| crystal | symmetry | method | polycrystalline transverse sound velocity [km s⁻¹] | Θ$_D$ (elastic) [K] |
|---|---|---|---|---|
| ordered ZrSi$_{0.75}$Ge$_{1.25}$ | Cm, No. 8 | PET-MAD-S 1.6 (machine-learned potential) | 3.460 | 436.2 |
| WPt | Pmma, No. 51 | PBEsol | 2.807 | 377.3 |
| ZnIn$_3$PTe$_2$Se$_2$ | P1, No. 1 | PET-MAD-S 1.6 (machine-learned potential) | 1.931 | 206.3 |
| BaSrH3Cl | C2/m | PBEsol | 2.320 | 293.4 |